Cd-doped 4H-SiC (P6₃mc, 1.3×10²¹ cm⁻³, 2.78% of C sites substituted), uncharged dopants in a regular array, each on a hexagonal site next to 4 silicon atoms, r2SCAN lattice as before doping, 3m symmetry at the dopant, SOC ignored by HSE06 on r2SCAN geometries (remark: not checked against measurements; another form is close in energy, and other methods may prefer it) → computed mean energy of the majority-spin Cd p level in the gap (above the valence band edge) 1.76 eV, computed bottom of the majority-spin Cd p level in the gap (above the valence band edge) 1.72 eV, computed top of the majority-spin Cd p level in the gap (above the valence band edge) 1.82 eV, filling of the majority-spin Cd p level in the gap 100 %, share on Cd of the majority-spin Cd p level in the gap 30 %